First-principles data

| compound | symmetry | case | functional | remark | formation energy [eV] |
|---|---|---|---|---|---|
| ZrMoSeTe3 | P3m1, no. 156 | neutral Zr monovacancy, 24-site supercell, all Δμ = 0 relative to the elemental phases | optB86b-vdW | doubtful: it includes the strain energy of another functional's geometry | 3.82 |
| RbZn4P3 | R-3m | neutral P vacancy (4-fold site), 32-atom cell, from the pure elements | r2SCAN meta-GGA | doubtful | 2.22 |
| Zr3Ta2Ti3Si8 | Pm, no. 6 | neutral Zr monovacancy (site 1 of 3), 32-site supercell, all Δμ = 0 relative to the elemental phases | r2SCAN+SOC | doubtful: it includes the strain energy of another functional's geometry | 3.36 |
| Ba2PtPdGa6 | R-3m, no. 166 | neutral Pt monovacancy, 40-site supercell, all Δμ = 0 relative to the elemental phases | r2SCAN meta-GGA | - | 2.70 |
| Ti8PdSi2Sb4 | C2, no. 5 | neutral Pd-on-Si antisite, 30-site supercell, all Δμ = 0 relative to the elemental phases | DFT (PBEsol) | doubtful: it relaxed to a cell whose proportions differ from the given one's by over 8% | 1.41 |
| Ti3FeS6 | P-31c, no. 163 | neutral Ti monovacancy (site 2 of 2), 40-site supercell, all Δμ = 0 relative to the elemental phases | DFT (PBEsol) | - | 3.97 |
| SnSi3CGe3 | Pmm2, no. 25 | neutral Ge-on-Sn antisite, 32-site supercell, all Δμ = 0 relative to the elemental phases | LAK | doubtful: it includes the strain energy of another functional's geometry | -0.91 |
| Cs3AuO (cesium auride oxide) | P63/mmc, no. 194 | neutral O monovacancy, 30-site supercell, all Δμ = 0 relative to the elemental phases | TM | doubtful: it includes the strain energy of another functional's geometry | 3.38 |
| Zn2SeTe | R3m, no. 160 | neutral Zn-on-Te antisite, 28-site supercell, all Δμ = 0 relative to the elemental phases | HSE06 hybrid DFT | - | 3.79 |
| AgCN4H4 | P-1, no. 2 | neutral N-on-Ag antisite, 40-site supercell, all Δμ = 0 relative to the elemental phases | r2SCAN+D4 | - | 3.76 |
| Au2Cu | P-62m | neutral N interstitial, 27-atom cell, Au-rich | DFT (PBEsol) | - | 2.79 |
| ScNbCo4 | F-43m | neutral Nb-on-Sc antisite, 24-atom cell, from the pure elements | HSE06 hybrid DFT | doubtful: it includes the strain energy of another functional's geometry | -9.40 |